formula; symmetry; functional; g(E_F) [per eV per atom]
LaGdNi4In2; Pmm2; r2SCAN; 0.48